First-principles data

ZrSeTe (P3m1), sheet, 2 layers by PBE+D3(BJ) => mean nearest-neighbour distance 2.748 Å, distance between the outermost atomic planes 9.777 Å, average interlayer spacing 6.355 Å
CdZnSeTe(11-20) slab (P3m1), 4.3 Å thick film by DFT-PBEsol => mean nearest-neighbour distance 2.467 Å, slab thickness between the outermost nuclei 2.608 Å, min. internuclear distance 2.380 Å
zirconium nitride (ZrN) (P63/mmc), (10-10) face, 5.5 Å thick film by DFT-PBEsol => mean nearest-neighbour distance 2.189 Å, slab thickness between the outermost nuclei 3.937 Å, min. internuclear distance 2.167 Å
WAl2(100) slab (Cmmm), 7.3 Å thick film by DFT (LDA) => mean nearest-neighbour distance 2.631 Å, slab thickness between the outermost nuclei 6.064 Å, min. internuclear distance 2.516 Å
In3NPAs(010) slab (Cm), 8.1 Å thick film by DFT-r2SCAN => mean nearest-neighbour distance 2.275 Å, slab thickness between the outermost nuclei 6.976 Å, min. internuclear distance 2.074 Å
MnNi2(110) slab (I4/mmm), 9.3 Å thick film by DFT-PBE => mean nearest-neighbour distance 2.449 Å, slab thickness between the outermost nuclei 7.853 Å, min. internuclear distance 2.407 Å
V2W3(110) slab (C2/m), 8.2 Å thick film by DFT-PBEsol => mean nearest-neighbour distance 2.516 Å, slab thickness between the outermost nuclei 6.988 Å, min. internuclear distance 2.418 Å
RuNiGe2(010) slab (Pmn21), 11.2 Å thick film by DFT-r2SCAN => mean nearest-neighbour distance 2.394 Å, slab thickness between the outermost nuclei 10.17 Å, min. internuclear distance 2.354 Å
IrPt4 (I4/m), (001) surface, 3.9 Å film by DFT-PBE => mean nearest-neighbour distance 2.654 Å, slab thickness between the outermost nuclei 1.949 Å, min. internuclear distance 2.654 Å
HfTaS2Se2 (P2/m), sheet, 2 layers by PBE+D3(BJ) => mean nearest-neighbour distance 2.529 Å, distance between the outermost atomic planes 9.318 Å, average interlayer spacing 5.980 Å
Y2CSe(11-20) slab (R-3m), 5.6 Å thick film by DFT-PBEsol => mean nearest-neighbour distance 2.494 Å, slab thickness between the outermost nuclei 4.318 Å, min. internuclear distance 2.314 Å
AlCu (P-6m2), (11-20) surface, 8.3 Å film by DFT-PBEsol => mean nearest-neighbour distance 2.469 Å, slab thickness between the outermost nuclei 7.008 Å, min. internuclear distance 2.442 Å
theta-alumina(110) slab, 8.5 Å thick film by DFT-PBEsol => mean nearest-neighbour distance 1.767 Å, slab thickness between the outermost nuclei 7.839 Å, min. internuclear distance 1.726 Å
L10 CoPt(110) slab, 3.8 Å thick film by DFT-PBEsol => mean nearest-neighbour distance 2.465 Å, slab thickness between the outermost nuclei 1.867 Å, min. internuclear distance 2.429 Å
CdZn3O4(11-20) slab (P3m1), 6.6 Å thick film by DFT-PBEsol => mean nearest-neighbour distance 1.929 Å, slab thickness between the outermost nuclei 5.517 Å, min. internuclear distance 1.855 Å
HfPtGe2(100) slab (Pmn21), 7.6 Å thick film by DFT-PBEsol => mean nearest-neighbour distance 2.595 Å, slab thickness between the outermost nuclei 6.090 Å, min. internuclear distance 2.419 Å
CoAgCu2(11-20) slab (P-6m2), 3.9 Å thick film by DFT-PBEsol => mean nearest-neighbour distance 2.435 Å, slab thickness between the outermost nuclei 2.963 Å, min. internuclear distance 2.091 Å
CuPt-ordered GaInAs2 (R3m), (11-20) surface, 4.2 Å film by DFT-r2SCAN => mean nearest-neighbour distance 2.451 Å, slab thickness between the outermost nuclei 2.792 Å, min. internuclear distance 2.393 Å
lithium antimonide (Li3Sb) (Pm-3m), (111) face, 11.8 Å thick film by DFT (LDA) => mean nearest-neighbour distance 2.847 Å, slab thickness between the outermost nuclei 9.432 Å, min. internuclear distance 2.816 Å
TiNbC(11-20) slab (P3m1), 6.1 Å thick film by DFT-PBEsol => mean nearest-neighbour distance 2.057 Å, slab thickness between the outermost nuclei 4.497 Å, min. internuclear distance 2.013 Å
TiMoN2(10-10) slab (P-3m1), 4.9 Å thick film by DFT (LDA) => mean nearest-neighbour distance 2.019 Å, slab thickness between the outermost nuclei 3.609 Å, min. internuclear distance 1.940 Å
InGaAlAs3(100) slab (Imm2), 8.2 Å thick film by DFT-PBEsol => mean nearest-neighbour distance 2.476 Å, slab thickness between the outermost nuclei 6.783 Å, min. internuclear distance 2.423 Å
lanthanum monoselenide (LaSe), thin (110)-oriented layer, ≈8 Å thick, La → Lu substitution at the outermost La sites by DFT-PBEsol => mean nearest-neighbour distance 2.838 Å, distance between the outermost atomic planes 6.341 Å, distance from a substituted site to the nearest host atom in the film 2.674 Å
G-phase MnAl12(001) slab, 3.7 Å thick film by DFT-r2SCAN => mean nearest-neighbour distance 2.649 Å, slab thickness between the outermost nuclei 2.762 Å, min. internuclear distance 2.607 Å
Sb3GaSe4Te2 (Cm), two-dimensional crystal, 1-layer by r²SCAN+D3(BJ) => mean nearest-neighbour distance 2.730 Å, distance between the outermost atomic planes 6.756 Å, length of lattice vector a 4.014 Å, b-axis length 7.160 Å
CaMn2P2(11-20) slab (P-3m1), 5.6 Å thick film by DFT-PBEsol => mean nearest-neighbour distance 2.338 Å, slab thickness between the outermost nuclei 3.923 Å, min. internuclear distance 2.196 Å
Fe3CoPtNi(11-20) slab (P3m1), 7.9 Å thick film by DFT (LDA) => mean nearest-neighbour distance 2.351 Å, slab thickness between the outermost nuclei 5.956 Å, min. internuclear distance 2.286 Å
Ni2AuBi(110) slab (Fm-3m), 4.4 Å thick film by DFT-PBEsol => mean nearest-neighbour distance 2.578 Å, slab thickness between the outermost nuclei 3.033 Å, min. internuclear distance 2.569 Å
TaReSi4(100) slab (C2/m), 7.9 Å thick film by DFT-PBE => mean nearest-neighbour distance 2.539 Å, slab thickness between the outermost nuclei 6.769 Å, min. internuclear distance 2.490 Å
HfTiO4 (Pmma), (100) surface, 7.8 Å film by DFT-PBE => mean nearest-neighbour distance 1.929 Å, slab thickness between the outermost nuclei 6.438 Å, min. internuclear distance 1.799 Å
Heusler Ru2TiSn(110) slab (Fm-3m), 4.4 Å thick film by DFT-r2SCAN => mean nearest-neighbour distance 2.499 Å, slab thickness between the outermost nuclei 2.808 Å, min. internuclear distance 2.418 Å
Ta2VCN2(010) slab (Amm2), 4.5 Å thick film by DFT-PBE => mean nearest-neighbour distance 1.928 Å, slab thickness between the outermost nuclei 3.293 Å, min. internuclear distance 1.853 Å